At the HSE06 on r2SCAN+rVV10 geometries level, a free-standing (010) film of 2 cation layers cut from polar orthorhombic (Pca21) ZrO2 (polar axis c, with 2 × (O replaced by 2 F) on each face per 27 Å² cell) (remark: not checked against measurements; the bare film is only metastable; it may have no barrier to the lower form; only metastable) shows a change in ionisation energy from the bare film (from the bulk band edge, mean of both faces) of 2.88 eV.
At the r2SCAN+rVV10 level, a vacuum-separated Hf0.5Zr0.5O2 (101) slab containing 8 cation planes and constructed from the non-centrosymmetric orthorhombic structure (space group Pca2_1) (polar axis c, Hf and Zr in alternate planes, with 3 × (O added as a peroxide) on each face per 37 Å² cell) (remark: not checked against measurements; the bare film is only metastable) shows a change in ionisation energy from the bare film (from the bulk band edge, mean of both faces) of 1.49 eV.
At the r2SCAN+rVV10 level, a vacuum-separated HfO2 (011) slab containing 8 cation planes and constructed from the non-centrosymmetric orthorhombic structure (space group Pca2_1) (polar axis c, with 1 H2O taken up on each face per 37 Å² cell) (remark: not checked against measurements; the bare film is only metastable; it may have no barrier to the lower form; sensitive to the arrangement of H; only metastable) shows a change in ionisation energy from the bare film (from the bulk band edge, mean of both faces) of 0.68 eV.
At the one-shot HSE06 on r2SCAN+rVV10 orbitals and geometries level, the 10-cation-layer free-standing (110) slab of NaCl-type ZnO (Fm-3m) (2×2 cell, with 3 H2O taken up on each face per 51 Å² cell) (remark: not checked against measurements; sensitive to the arrangement of H) shows a change in ionisation energy from the bare film (from the bulk band edge, mean of both faces) of -1.10 eV.
According to one-shot HSE06 on r2SCAN+rVV10 orbitals and geometries, the 8-cation-layer free-standing (100) slab of NaCl-type AlN (Fm-3m) (2×2 cell, with 3 H2O taken up on each face per 32 Å² cell) (remark: not checked against measurements; it may have no barrier to the lower form; sensitive to the arrangement of H; only metastable) has a change in ionisation energy from the bare film (from the bulk band edge, mean of both faces) of 0.27 eV.
At the one-shot HSE06 on r2SCAN+rVV10 orbitals and geometries level, a free-standing GeO2(101) thin film (rutile, P42/mnm, 6 cation layers) (2×1 cell, with 2 × (O replaced by NH) on each face per 46 Å² cell) (remark: not checked against measurements; sensitive to the arrangement of H) shows a change in ionisation energy from the bare film (from the bulk band edge, mean of both faces) of -0.43 eV.